DFT results

ZrSi2-type titanium digermanide by r2SCAN meta-GGA → ħω_p 3.0 eV, root-mean-square Fermi velocity 0.45 ×10⁶ m/s, ħω_ln 22 meV, λ-weighted rms phonon frequency √⟨ω²⟩ 25 meV, λ⟨ω²⟩ 140 meV², phonon energy ħω where cumulative λ(ω) reaches λ/2 27 meV